Compound & Space group & Case & Method & Remark & Result \\
\hline
Ni3Al & Pm-3m & B migration by the interstitial mechanism & PBEsol + harmonic transition-state theory on rescaled r2SCAN geometries and vibrations & not checked against measurements; run without spin, though r2SCAN would give the crystal moments & log₁₀ D (D in m²/s) at 100 °C -40.1; log₁₀ D (D in m²/s) at 400 °C -24.6; log₁₀ D (D in m²/s) at 800 °C -17.4; diffusion E_a (local Arrhenius slope, 400 °C) 2.58 eV; log₁₀[D₀/(m² s⁻¹)] at 400 °C -5.3 \\
hexagonal tungsten monocarbide (WC) & P-6m2 & freestanding nanowire (growth direction [0001], diameter 0.61 nm), 8 atoms/cell, cell formula W4C4 & r²SCAN & partly reconstructed from the ideal cut; magnetic here, unlike the bulk, perhaps spuriously; functionals differ widely on its moments & max. site magnetic moment 0.46 μ_B; minimum local magnetic moment (negative if antiparallel to the largest) -0.19 μ_B; Σμ_i over all atoms in the 8-atom cell 0.77 μ_B \\
hydrolysis of the Si–O bond in the SiO2 cluster model Si(OH)3-OSiH3 by H2O in aqueous solution & - & +2 explicit H2O, pure H2O, associative & ωB97M-V/C-PCM//B3LYP-D4 & this method missed its lab check & relative Gibbs energy of the pre-reactive complex (25 °C, separated reactants as zero) 9.1 kJ/mol; Gibbs energy of activation Δ‡G for TS1 measured from the isolated reactants (formation of the Si-O bond, 25 °C) 53.6 kJ/mol; ΔG(separated reactants → intermediate adduct) at 25 °C 53.6 kJ/mol; Gibbs free energy of TS2 (Si–O bond cleavage with 3 H transfers) relative to the separated reactants at 25 °C 105.2 kJ/mol; G(product complex) − G(separated reactants) at 25 °C 32.3 kJ/mol \\
O-vacancy defect with 2 added F near the interface of amorphous SiO2 on amorphous InGaZnO4, model 2 & - & a-InGaZnO4 side of interface 1, d = 3.2 Å & HSE & one site in one model; includes a wider rearrangement of the stack; not checked against measurements & binding energy against dissociation into 2 free F atoms (positive = bound), with charge 0 conserved 9.51 eV; E_b relative to 2 free F atoms (positive if bound), E_F at the CBM of a-InGaZnO4 9.51 eV \\
W at the coincidence interface of Rh(111) with N-terminated TiN(111) & - & one solute atom per 1.00 nm², matched at 16:13 surface cells, rotated by 13.9°, TiN strained by -0.4% and -0.4% & r²SCAN & not checked against measurements; an idealized interface, with no sites tried inside the TiN; the host has moments that may be an artifact & free-surface segregation energy of a substitutional solute in rhodium, segregated to the Rh fracture surface (negative if bound) -0.30 eV \\
wurtzite beryllium monoxide & P6_3mc & point defect As_Be & r²SCAN & - & shortest As–O bond length, q = 0 1.96 Å; As dopant offset from the lattice site at q = 0 0.32 Å; shortest As–O bond length, q = -1 1.98 Å; As dopant offset from the lattice site at q = -1 0.38 Å; shortest As–O bond length, q = -3 1.97 Å; As dopant offset from the lattice site at q = -3 0.79 Å \\
elemental silicon-I & - & N_Si-Zn_Si pair, charge 0, spin 1/2, about Cs symmetry, nucleus: Si with 4 Si at 2.35 to 2.36 Å, 3.84 Å from the atom with the most spin, mean of 2 alike & HSE & the isotropic part lacks core polarization & ²⁹Si principal hyperfine coupling constant (smallest in magnitude) -3.25 MHz; ²⁹Si hyperfine parameter A_2 (principal values ordered by magnitude) -3.36 MHz; ²⁹Si principal hyperfine coupling constant of largest magnitude -11.2 MHz \\
polar orthorhombic (Pca21) HfO2 with Sc on 9.38% of the cation sites and P on 9.38% of the cation sites & - & zero external stress, one Hf26Sc3P3O64 SQS supercell, one domain, index 1 for the long axis and 3 for the polar axis, pointing along P relative to fluorite & HSE & not checked against measurements & elastic stiffness constant C44 80 GPa; elastic stiffness constant C55 52 GPa; elastic stiffness constant C66 79 GPa \\
SiBrCl2 adsorbed on Si-terminated TiSi(210) (axes b < c < a) & - & - & RPBE//rev-vdW-DF2 & the same calculation in rev-vdW-DF2 missed its lab check & formation energy with HCl(g), SiH4(g), HBr(g) and H2(g) as reference species -2.72 eV \\
bare monoclinic HfO2(-111) & - & ordered monolayer of the thiol C7H8S (R-SH → RS* + H*, R = benzyl, H* on a surface anion), 4.58 molecules per nm², 2 per cell & BEEF-vdW on rev-vdW-DF2 geometries & not checked against measurements; protons moved, so the layer isn't quite the equation's product & SAM formation energy per molecule vs the unfunctionalized surface and gas-phase precursor (negative if exothermic) -1.01 eV \\
CH2C(CH)NCH/CoSi2(111) (Si-terminated) & - & - & rev-vdW-DF2 & this method missed its lab check & energy of formation from CH4(g), NH3(g) and H2(g) 5.16 eV \\
gas-phase reaction [La(NMe2)3]2 → 2 La(NMe2)3 & - & - & a collision-limit estimate on ωB97M-V//PBE0-D3(BJ) & not checked against measurements & log10(k∞,max/s⁻¹) at 200 °C -3.2; log10(k∞,max/s⁻¹) at 300 °C 0.8; log10(k∞,max/s⁻¹) at 400 °C 3.6 \\